Computed values

compound; case; theory; remark; principal ⁷³Ge hyperfine value (smallest in size) [MHz]; principal ⁷³Ge hyperfine value (middle in size) [MHz]; principal ⁷³Ge hyperfine value (largest in size) [MHz]
diamond-cubic Ge; Cu_Ge, at the measured lattice, charge -1, spin 1, about C3v symmetry, nucleus: Ge with 4 Ge at 2.45 Å, 6.2 Å from the atom with the most spin, mean of 3 alike; HSE06; "the ground state is unsure; probably depends on the cell's size; sensitive to the k-mesh; the isotropic part lacks core polarization"; -1.10; -1.16; -3.02